Computed values

1. the reaction Ir(EtCp)(cod)* → Ir(EtCp)* + cod* on Ir(211) precovered with 7.7 CO per nm², 1.82 nm² cell, cod: 1,5-cyclooctadiene: optB88-vdW//rev-vdW-DF2 (remark: the same calculation in rev-vdW-DF2 missed its lab check on clean surfaces' barriers; the path may rise further; only an estimate, as no saddle converged) activation barrier from the adsorbed reactant 3.41 eV, energy of the transition state relative to the gas-phase reactant 1.34 eV
2. Mo((CH3)3CN)2Cl2* -> Mo((CH3)3CN)2Cl* + Cl* on Mo(110) with 14.3×10¹⁴ Al cm⁻² preadsorbed, cell cross-section 1.75 nm^2: RPBE//rev-vdW-DF2 (remark: an adsorbed state may be short-lived; it may split as it lands; the top lies below the separated reactants or products) activation barrier from the adsorbed reactant -0.12 eV
3. splitting of surface-bound HCHO into surface-bound HCO and H on the rhodium (111) surface already carrying 1.9 cyclopentadienyl ligands per square nanometer, cell cross-section 1.57 nm^2: optB88-vdW//rev-vdW-DF2 (remark: the same calculation in rev-vdW-DF2 missed its lab check on clean surfaces' barriers) activation barrier from the adsorbed reactant 0.17 eV, reverse activation barrier from the separately adsorbed products 0.62 eV
4. O atom transfer from adsorbed CH2C(O)CHC to the Al-terminated Ni2Al3(10-11) surface, leaving CH2CCHC*: optB88-vdW//rev-vdW-DF2 (remark: the same calculation in rev-vdW-DF2 missed its lab check) activation barrier from the adsorbed reactant 1.29 eV
5. reaction CF* → C* + F* on Ru(0001) precovered with 3.9 CN per nm², cell cross-section 1.02 nm^2: r²SCAN+rVV10//rev-vdW-DF2 (remark: the same calculation in rev-vdW-DF2 missed its lab check on clean surfaces' barriers) activation barrier from the adsorbed reactant 1.17 eV, reverse activation barrier from the separately adsorbed products 1.16 eV, energy of the transition state less that on the clean surface, both relative to the gas 0.54 eV
6. the reaction SiHOCH3* → SiOCH3* + H* on Si-terminated ZrSi2(021) (axes c < a < b): RPBE//rev-vdW-DF2 (remark: the barrier may be too low, as DFT didn't follow the whole path) activation barrier from the adsorbed reactant 0.03 eV
7. reaction Si2Cl6* → 2 SiCl3* on Ni/Si-terminated NiSi(010) (axes b < a < c): r²SCAN+rVV10//rev-vdW-DF2 (remark: the same calculation in rev-vdW-DF2 missed its lab check; a lower path, on which other bonds change too, may exist; DFT didn't follow the whole path) activation barrier from the adsorbed reactant 0.24 eV, energy of the transition state relative to the gas-phase reactant -0.40 eV
8. surface reaction Ru(CO)5(a) → Ru(CO)4(a) + CO(a) on Al-terminated RuAl(100) with H preadsorbed at 16.1 atoms nm⁻², cell cross-section 1.61 nm^2: rev-vdW-DF2 (remark: this method missed its lab check on clean surfaces' barriers) activation barrier from the adsorbed reactant 0.65 eV, energy of the transition state less that on the clean surface, both relative to the gas -0.09 eV
9. CH3CH(CH3)NCCH3* → CH3C(CH3)NCCH3* + H* on Al/Cu-terminated θ-CuAl2(101): rev-vdW-DF2 (remark: this method missed its lab check) activation barrier from the adsorbed reactant 1.37 eV
10. reaction Ti(N(CH3)2)3(Cp)* → Ti(cyclo[CCHCHCHCH])(N(CH3)2)3* + H* on Si-terminated C54-TiSi2(111) precovered with 17.6 Ti per nm², cell cross-section 1.82 nm^2: rev-vdW-DF2 (remark: this method missed its lab check on clean surfaces' barriers; the program warned about an electronic state; an adsorbed state may be short-lived) activation barrier from the adsorbed reactant 0.19 eV
11. SiCl3OCH(CH3)2* → SiCl2OCH(CH3)2* + Cl* on Si/Ti-terminated Ti5Si3(0001): optB88-vdW//rev-vdW-DF2 (remark: the same calculation in rev-vdW-DF2 missed its lab check; the program warned about an electronic state; an earlier saddle may be higher; further bonds break past the saddle; the top lies below the separated reactants or products) activation barrier from the adsorbed reactant -0.02 eV, energy of the transition state relative to the gas-phase reactant -2.63 eV
12. H loss from Ta(CH3)3Cl2* to give Ta(CH2)(CH3)2Cl2* and H* on the Al-terminated (110) facet of Al3Ta already carrying 17.9 Ta adatoms per nm², cell cross-section 1.4 nm^2: r²SCAN+rVV10//rev-vdW-DF2 (remark: the same calculation in rev-vdW-DF2 missed its lab check on clean surfaces' barriers; it may split as it lands) activation barrier from the adsorbed reactant 0.26 eV
13. reaction cyclo[CCHCHCHCH]* → cyclo[CCCHCHCH]* + H* on Si-terminated PtSi(011) (axes b < a < c) precovered with 12.7 Pt per nm², cell cross-section 1.58 nm^2: optB88-vdW//rev-vdW-DF2 (remark: the same calculation in rev-vdW-DF2 missed its lab check on clean surfaces' barriers; the surface itself rearranges; the layer rearranges into a lower form than its reference; an adsorbed state may be short-lived; the layer has a lower arrangement that the search missed; counts from the reactant's rearranged layer; the top may be too high, as its layer is in a higher form than the reactant's; the layer is metastable) activation barrier from the adsorbed reactant 1.04 eV
14. the reaction Hf(NH2)Br2* → HfBr2* + NH2* on Hf/N-terminated HfN(100): RPBE//rev-vdW-DF2 activation barrier from the adsorbed reactant 0.98 eV
15. reaction Zr(CH3)Cp2* → ZrCp2* + CH3* on Al-terminated D023-ZrAl3(110): r²SCAN+rVV10//rev-vdW-DF2 (remark: the same calculation in rev-vdW-DF2 missed its lab check) activation barrier from the adsorbed reactant 0.54 eV
16. splitting of CH2CNCCH* into CHCN* + CH2C* on the mixed cobalt/silicon-terminated CoSi2(110) surface: optB88-vdW//rev-vdW-DF2 (remark: the same calculation in rev-vdW-DF2 missed its lab check; the barrier may be far too high, as the path may not begin at the reactant's lowest pose) activation barrier from the adsorbed reactant 1.48 eV, energy of the transition state relative to the gas-phase reactant -2.47 eV
17. reaction Al(CH3CH(CH2)CH3)(dmap)* → Al(dmap)* + CH3CH(CH2)CH3* on Al-terminated NiAl(100), dmap: 1-dimethylamino-2-propoxide: r²SCAN+rVV10//rev-vdW-DF2 (remark: the same calculation in rev-vdW-DF2 missed its lab check; the saddle has no imaginary mode on a rigid slab) activation barrier from the adsorbed reactant 0.55 eV
18. H loss from SiH3N(CH3)2* to give SiH2N(CH3)2* and H* on the Si-terminated (10-12) facet of TaSi2 already carrying 7.9 Cl adatoms per nm², cell cross-section 1.53 nm^2: r²SCAN+rVV10//rev-vdW-DF2 (remark: the same calculation in rev-vdW-DF2 missed its lab check on clean surfaces' barriers; the surface itself rearranges; the layer rearranges into a higher form than its reference, and a lower one may exist; an adsorbed state may be short-lived; it may split as it lands; the layer has a lower arrangement that the search missed; may include a further rebuilding of the surface) activation barrier from the adsorbed reactant 0.05 eV
19. dissociation of adsorbed cyclo[CH(SiH2)CHCHCHCH] into adsorbed cyclo[CH(SiH)CHCHCHCH] and adsorbed H on the Si-terminated (210) surface of HfSi (cell axes ordered b < c < a): optB88-vdW//rev-vdW-DF2 (remark: the same calculation in rev-vdW-DF2 missed its lab check) activation barrier from the adsorbed reactant 0.32 eV
20. the reaction C2H2* → 2 CH* on Sc/Si-terminated ScSi(010) (axes c < a < b): r²SCAN+rVV10//rev-vdW-DF2 (remark: the same calculation in rev-vdW-DF2 missed its lab check) activation barrier from the adsorbed reactant 1.36 eV, energy of the transition state relative to the gas-phase reactant -0.85 eV
21. SiCl3* → SiCl2* + Cl* on a RuSi(110) slab (CsCl type, Ru/Si-terminated) with a preadsorbed Si coverage of 14.4 nm⁻², cell cross-section 0.97 nm^2: optB88-vdW//rev-vdW-DF2 (remark: the same calculation in rev-vdW-DF2 missed its lab check on clean surfaces' barriers) activation barrier from the adsorbed reactant 0.67 eV
22. cleavage of SiH3N(CH3)2* into SiH2N(CH3)2* + H* on a δ-Ni2Si(100) slab (cell axes b < a < c) terminated by Ni and pre-covered by 13.4 Si per nm², cell cross-section 1.05 nm^2: RPBE//rev-vdW-DF2 (remark: the surface itself rearranges; the reactant is unbound in this method, so this means little) activation barrier from the adsorbed reactant 0.52 eV
23. the reaction HCl* → Cl* + H* on Al/Rh-terminated RhAl(110) precovered with 7.9 P per nm², 1.01 nm² cell: r²SCAN+rVV10//rev-vdW-DF2 (remark: the same calculation in rev-vdW-DF2 missed its lab check on clean surfaces' barriers; the layer has a lower arrangement that the search missed; the surface itself rearranges; the search may have missed a lower arrangement of the layer) activation barrier from the adsorbed reactant 0.03 eV, energy of the transition state relative to the gas-phase reactant -0.38 eV
24. reaction Sc(Me-amd)Cp2* → ScCp2* + Me-amd* on Al/Sc-terminated Al3Sc(111) precovered with 2.0 (Cp) per nm², 2.03 nm² cell, Me-amd: N,N'-dimethylacetamidinate: rev-vdW-DF2 (remark: this method missed its lab check on clean surfaces' barriers; the barrier may be too high, as the path starts above the reactants' lowest state; the layer rearranges into a higher form than its reference, and a lower one may exist; DFT didn't follow the whole path) activation barrier from the adsorbed reactant 2.68 eV, energy of the transition state relative to the gas-phase reactant 1.64 eV